Computed values

Sr8Fe3N8 (C2/m), (100) surface, ending in half a plane of Sr over N and Sr and, on the other side, ending in half a plane of Sr over SrN by r²SCAN -> surface energy γ̄ (mean of top and bottom surfaces) 0.92 J m⁻², half the trace of the mean surface stress tensor (tensile positive) 0.3 N/m
β-iron tetraphosphide, (001)-oriented surface, P termination above P and Fe by r²SCAN -> surface energy γ̄ (mean of top and bottom surfaces) 1.01 J m⁻², half the trace of the mean surface stress tensor (tensile positive) 1.1 N/m
Cs<sub>9</sub>GaO<sub>4</sub> (I4/mcm, No. 140), (110)-oriented surface, Cs termination above 4 Cs and, on the other side, 2 Cs termination above Cs by r2SCAN+rVV10 -> surface energy γ̄ (mean of top and bottom surfaces) 0.10 J m⁻², half the trace of the mean surface stress tensor (tensile positive) 0.1 N/m
LiSmGe (P-62m), (11-21) surface, ending in half a plane of Li over 2 Ge and, on the other side, ending in half a plane of Li over Ge by r²SCAN -> surface energy γ̄ (mean of top and bottom surfaces) 1.09 J m⁻², half the trace of the mean surface stress tensor (tensile positive) 0.2 N/m
MgCdTe<sub>2</sub> (Pm, No. 6), (001)-oriented surface, a half-occupied layer of Cd termination above 2 Te by r2SCAN+rVV10 -> surface energy γ̄ (mean of top and bottom surfaces) 0.53 J m⁻², half the trace of the mean surface stress tensor (tensile positive) 0.4 N/m
Zr5C4O (R-3m), (10-11) surface, ending in Zr over O and C and, on the other side, ending in Zr over C by r²SCAN -> surface energy γ̄ (mean of top and bottom surfaces) 2.89 J m⁻², half the trace of the mean surface stress tensor (tensile positive) -0.5 N/m
ScFe4Al (F-43m), (110) surface, ending in 2 Fe over ScFe2Al and, on the other side, ending in ScFe2Al over 2 Fe by r²SCAN -> surface energy γ̄ (mean of top and bottom surfaces) 1.96 J m⁻², half the trace of the mean surface stress tensor (tensile positive) 1.3 N/m
AgCu<sub>2</sub>SbTe<sub>4</sub> (I-42m, No. 121), (112)-oriented surface, 2 Te termination above 2 Te and AgCu<sub>2</sub>Sb and, on the other side, AgCu<sub>2</sub>Sb termination above 2 Te by r2SCAN+rVV10 -> surface energy γ̄ (mean of top and bottom surfaces) 0.40 J m⁻², half the trace of the mean surface stress tensor (tensile positive) 0.3 N/m
Ti<sub>2</sub>Ni<sub>2</sub>GaSb (I-42d, No. 122), (001)-oriented surface, Ti termination above GaSb and, on the other side, 2 Ni termination above Ti by r²SCAN -> surface energy γ̄ (mean of top and bottom surfaces) 2.17 J m⁻², half the trace of the mean surface stress tensor (tensile positive) 2.1 N/m
Hg<sub>2</sub>GeSiAs<sub>4</sub> (I-4, No. 82), (001)-oriented surface, 2 As termination above HgSi and, on the other side, HgGe termination above 2 As by r2SCAN+rVV10 -> surface energy γ̄ (mean of top and bottom surfaces) 0.80 J m⁻², half the trace of the mean surface stress tensor (tensile positive) 1.0 N/m
Mn<sub>4</sub>As<sub>3</sub> (C2/m, No. 12), (20-1)-oriented surface, Mn termination above MnAs and, on the other side, Mn termination above As by r²SCAN -> surface energy γ̄ (mean of top and bottom surfaces) 0.79 J m⁻², half the trace of the mean surface stress tensor (tensile positive) 0.8 N/m
Cu<sub>2</sub>HgGeTe<sub>2</sub>S<sub>2</sub> (Fmm2, No. 42), (113)-oriented surface, Cu termination above S and, on the other side, Te termination above Ge by r²SCAN -> surface energy γ̄ (mean of top and bottom surfaces) 0.30 J m⁻², half the trace of the mean surface stress tensor (tensile positive) 0.1 N/m